Calculations on antimony telluride (Sb2Te3) in No. 166 (tetradymite structure, (0001)[2-1-10] shear, other stresses relaxed) with r²SCAN+rVV10 yield a volume change (at 5.7% shear strain) of 0.9 %, a volume change (at 6.1% shear strain) of 1.1 % and a volume change (at 7% shear strain) of 1.5 %.
Calculations on the reaction NH3 → NH2* + H* (dissociative adsorption) on adsorbate-free anatase TiO2(101) (lateral cell size 1.16 nm²) with RPBE//r²SCAN+rVV10 (remark: not checked against measurements) yield an adsorption energy before reaction (negative if bound) of -0.68 eV, a reaction energy (from the separated reactants to the product) of 0.50 eV and a reaction energy (from the separated reactants to the product, at the best site found) of 0.45 eV.
Calculations on a shorted capacitor of polar (Pca21) ZrO2 (001) between W(110) electrodes (8 cation planes thick, bcc W strained to fit the film, abrupt single-domain model, polarization counted from cubic fluorite, with 1/2 O removed for each outermost cation at its top interface, polarized away from the top interface) with LDA on r²SCAN+rVV10 geometries (remark: not checked against measurements) yield a shift of the top interface's electron barrier from the stoichiometric interface's of -0.18 eV.
Calculations on a neutral S atom on C's site in 3C-SiC(001)-2×1:H (lateral cell area of 1.52 nm²) with HSE06-D3(BJ)//r²SCAN+rVV10 (remark: r2SCAN+rVV10 missed its lab check; its electronic state is in doubt) yield a segregation energy from the eighth atomic layer to the second atomic layer (negative if favourable) of -0.19 eV, a segregation energy from the eighth atomic layer to the fourth atomic layer (between the dimer rows) (negative if favourable) of 0.00 eV, a segregation energy from the eighth atomic layer to the fourth atomic layer (under a dimer row) (negative if favourable) of 0.55 eV and a segregation energy from the eighth atomic layer to the sixth atomic layer (negative if favourable) of 0.14 eV.
With r2SCAN, we obtain for an O atom (bonded to 1 Ga and 2 Zn; 2.74 Å from the defect) at an O vacancy with one H 4.4 Å away (charge +1; as H on metal; the missing O was bonded to 2 Ga and 1 Zn; the metals nearest to the vacant site are Ga at 1.8 Å, Ga at 2.0 Å, Zn at 2.7 Å, Zn at 2.9 Å and Zn at 3.2 Å) in amorphous InGaZnO4 (cooled at 3 K/ps) (remark: not checked against measurements; a learned potential made the glass; without the cell's charged background, about 0.2 eV higher per unit of positive charge; with the core hole its sign may differ) an initial-state O 1s binding-energy shift (relative to its element's mean in the defect-free film) of -0.07 eV and an initial-state O 1s binding-energy shift (relative to the same atom without the defect) of 0.20 eV.
Calculations on a beryllium–magnesium defect pair (BeSi–MgSi) in 4H-silicon carbide (4H polytype, charge 0, spin 1, on the hexagonal site of Si and the hexagonal site of Si, about C1 symmetry) with DD-PBE0 on HSE06 geometries (remark: such values missed their lab check; may be spin-contaminated; not corrected for spin contamination) yield a zero-field splitting D (spin-spin part only) of 1472 MHz and a size of the zero-field splitting E (spin-spin part only) of 217 MHz.
Calculations on an O atom (bonded to 3 Ga; 2.91 Å from the defect) at an O vacancy holding one H (charge +1; as H on metal; the missing O was bonded to 1 In, 2 Ga and 1 Zn; nearest metals Ga at 1.8 Å, Zn at 2.1 Å, Ga at 2.3 Å, In at 2.4 Å and Ga at 3.5 Å) in amorphous mixed oxide of indium, gallium and zinc in the atomic proportions 1:4:1 with HSE06 on r²SCAN geometries (remark: such values missed their lab check; a learned potential made the glass) yield a quadrupole coupling C_Q of ¹⁷O of 6.61 MHz.
Calculations on an isolated Co atom dissolved in a-SiOₓ of composition x = 1.75 (net charge +3, Fermi energy at midgap, cell average over ground-state sites) with r²SCAN+rVV10 on r²SCAN geometries (remark: not checked against measurements; the glass is a bond-switching model; charge or spin leaves the guest in some cells) yield a solution energy (against bulk Co) of 8.52 eV and a solution energy (against a free Co atom) of 3.63 eV.
Calculations on a silver–lithium defect pair (Ag_{Zn}–Li_{i}) in wurtzite zinc oxide (charge +1, spin 1/2, about Cs symmetry, nucleus: Zn with 4 O at 1.95 to 1.99 Å, 2.97 Å from the atom with the most spin, mean of 2 alike) with r²SCAN on HSE06 geometries yield a quadrupole coupling eQVzz/h of ⁶⁷Zn of -7.24 MHz and a net spin on the atom (in its Voronoi cell) of 0.008 electrons.
Calculations on an O atom (bonded to 2 In and 2 Zn; 2.87 Å from the defect) at an O vacancy with one H 3.5 Å away (charge -1; as H on metal; the missing O was bonded to 3 In and 1 Zn; the metals nearest to the vacant site are In at 1.9 Å, In at 2.2 Å, In at 2.2 Å, In at 2.4 Å and Zn at 2.9 Å) in amorphous mixed oxide of indium, gallium and zinc in the atomic proportions 4:2:3 with LAK on r²SCAN geometries (remark: such values missed their lab check; a learned potential made the glass; it may ionize in a larger cell; metals trap two of the electrons, and in HSE06 such forms are almost never as stable as charge +1; the sign means little, as η is near 1) yield a quadrupole coupling C_Q of ¹⁷O of -2.34 MHz.
Calculations on an O atom (of a hydroxyl; neighbours Ga at 1.85 Å (which has 4 O), In at 2.35 Å (6 O), In at 2.49 Å (6 O); H at 1.013 Å; 1.01 Å from the defect) at interstitial H (charge +1; as a hydroxyl; nearest metals Ga at 2.4 Å, In at 2.8 Å, Ga at 2.8 Å, In at 3.0 Å and Ga at 3.1 Å) in amorphous indium-gallium oxide (1:2 In:Ga) with LAK on r²SCAN geometries (remark: such values missed their lab check; a learned potential made the glass) yield a quadrupole coupling C_Q of ¹⁷O of -4.65 MHz and a field-gradient asymmetry η of 0.38.
Calculations on the saddle-point configuration for an inward F hop at the Si-terminated PtSi(011) surface (axes b < a < c, the most weakly bound atom of an adsorbed layer of 5.1 F atoms/nm² (4 per cell), with the others left on the surface, between its most stable site up to 2.37 Å deep and that 2.37 to 4.73 Å deep) with rev-vdW-DF2 yield a height of F above the clean surface's top atoms of -3.71 Å, a distance from F to the nearest Si of 1.66 Å, a distance from F to the nearest other F of the layer of 5.96 Å and a Bader charge of F of -0.88 e.
With r²SCAN+rVV10//rev-vdW-DF2, we obtain for the reaction Ti(N(CH3)2)(NH3)(Cp)* → Ti(N(CH3)2)(Cp)* + NH3* on N/Ti-terminated TiN(100) (remark: the same calculation in rev-vdW-DF2 missed its lab check) an activation barrier from the adsorbed reactant of 0.00 eV.
With harmonic transition-state theory on r²SCAN+rVV10//rev-vdW-DF2, we obtain for the decomposition of chemisorbed or physisorbed SiHCl2 to surface-bound SiHCl and Cl on Si/Ti-terminated Ti5Si3(0001) (remark: the same calculation in rev-vdW-DF2 missed its lab check on barriers; run without spin, with rev-vdW-DF2's change with spin added; the program warned about an electronic state; no saddle was found on the path) a log10 of the forward rate constant in s⁻¹ (200 °C) of 8.7, a log10 of the forward rate constant in s⁻¹ (300 °C) of 9.7, a log10 of the forward rate constant in s⁻¹ (400 °C) of 10.5 and a log10 of the backward rate constant in s⁻¹ (300 °C, per site at unit coverages) of -1.5.
With rev-vdW-DF2, we obtain for the reaction Ru(acac)2(CO)2* + O* → Ru(CH3C(O)CHC(CH2)O)(acac)(CO)2* + OH* on Ru(10-11) (acac: acetylacetonate) (remark: this method puts whole depositions too far uphill) a reaction energy (each species adsorbed separately) of -0.29 eV.
Calculations on a C atom (in C4CrO4; bonded to O and Cr; one of 3 alike) of reacted Cr(CO)6 (split into C4CrO4 (on Ir), CO2 (with O from the slab, with no bond to the surface) and CO (on Ir)) on 0.25 ML O(fcc)/Ir(111)-(2×2) (at a coverage of 0.98/nm²) with RPBE ΔSCF on r²SCAN+rVV10 geometries (remark: its lab check passed, but had no case like this; other products may be lower) yield a core-level C 1s binding energy (from the Fermi level, calibrated to one measured line) of 285.51 eV.
With r2SCAN, we obtain for hafnium oxide (HfO2) in No. 29 (polar orthorhombic, shortest axis b and longest a, tensile loading along [010] with the other five stress components relaxed) a true tensile stress (at 1% tensile strain) of 3.47 GPa, a true tensile stress (at 2.5% tensile strain) of 8.82 GPa, a true tensile stress (at 5% tensile strain) of 17.8 GPa, a true tensile stress (at 7.5% tensile strain) of 26.5 GPa, a true tensile stress (at 10% tensile strain) of 34.3 GPa and a true tensile stress (at 12.5% tensile strain) of 40.6 GPa.
With LDA, we obtain for antiparallel-stacked bilayer GeI2 (AbC CbA) (site order: bottom to top, uppercase = anion) (remark: not checked against measurements) an energy relative to AbC AcB stacking of 68.33 meV per unit cell and an interlayer spacing between the facing atomic planes of 3.945 Å.
With PBEsol, we obtain for interstitial phosphorus (P_{i}) in β-silicon nitride (charge state +2, 1 unpaired electron) an on-site force constant of P (softest direction) of 3.3 eV/Å², an on-site force constant of P (intermediate direction) of 10.3 eV/Å² and an on-site force constant of P (stiffest direction) of 11.6 eV/Å².
Calculations on substitutional Si on the P site at the In-core undissociated 60° dislocation in indium phosphide (InP) in No. 216 (Burgers vector 1/2⟨110⟩, line along ⟨110⟩, glide plane (111), core structure: glide set, with a 5/7 ring and a single period, one defect per 16.7 Å of line) with HSE06 on r²SCAN geometries (remark: not checked against measurements; includes the potential of a charged line, which depends on the cell) yield a transition level above the bulk valence band (+1/-1, at the core) of 0.34 eV.
Calculations on the reaction B-O-H* + TiCl4 → B-O-TiCl3* + HCl (next cycle's ligand exchange; following O-H* + BCl3 → O-BCl2* + HCl and then O-BCl2* + H2O → O-BCl(OH)* + HCl and then O-BCl(OH)* + H2O → O-B(OH)2* + HCl; the grafted B is bonded to one O of the surface) on SiO2(101) (α-cristobalite, 4.9 single silanols/nm²) (lateral cell size 1.63 nm²) with transition-state theory on rev-vdW-DF2//r²SCAN+rVV10 (remark: r2SCAN+rVV10 missed its lab check on barriers) yield a log10 of the rate constant of crossing the barrier in s⁻¹ (from the adsorbed state, 300 °C) of 7.8 and a log10 of the rate constant of crossing the barrier in s⁻¹ (from the adsorbed state, 400 °C) of 8.6.
Calculations on the etch step H2O2(g) → H2O (near the surface, with no covalent bond to it) + O (on the site's own Ge and its neighbour Si), with the surface's Ge-Si (the named bond) parted (the first reaction of H2O2 near the Ge-Si dimer bond of (*Si)2(*SiH)GeH) on Si0.5Ge0.5(100)-(2×1), with one H on each dimer atom (near the site: one Si atom starts bonded to H at 1.49, Ge at 2.38, Ge at 2.39, Ge at 2.44 Å, 1.22 nm² cell) with transition-state theory on HSE06-D3(BJ)//r²SCAN+rVV10 (remark: r2SCAN+rVV10 missed its lab check on barriers; another bond may react more easily; one random arrangement of the alloy) yield a log10 of the rate of crossing the barrier in s⁻¹ (from the gas at 1 Torr, per free site, 25 °C) of -12.1, a log10 of the rate of crossing the barrier in s⁻¹ (from the gas at 1 Torr, per free site, 250 °C) of -5.9, a log10 of the rate of crossing the barrier in s⁻¹ (from the gas at 1 Torr, per free site, 600 °C) of -2.3, a log10 of the rate constant of crossing the barrier in s⁻¹ (from the adsorbed state, 25 °C) of -5.4 and a log10 of the rate constant of crossing the barrier in s⁻¹ (from the adsorbed state, 250 °C) of 2.0.
With r2SCAN, we obtain for a free-standing 1.25 nm diameter [2-1-10] nanowire of Re in P63/mmc (23 atoms per repeat, 300 K, current along the wire) (remark: not checked against measurements) a ballistic conductance of 18.5 G₀, a ballistic conductance per cross-sectional area of 1.17 ×10¹⁵ S/m², a ratio to the bulk's ballistic conductance per area of 1.05 and a ratio to the bulk's conductivity (at the same constant relaxation time) of 0.827.
With PBEsol on HSE06 geometries, we obtain for a silicon–vacancy defect pair (SiAs–VAs) in zinc-blende gallium arsenide (charge +1, spin 1/2, about Cs symmetry, nucleus: Ga with 1 Si at 2.35 Å and 2 As at 2.42 Å, 4.32 Å from the atom with the most spin) (remark: this charge is never the stable one) a net spin on the atom (in its Voronoi cell) of 0.087 electrons.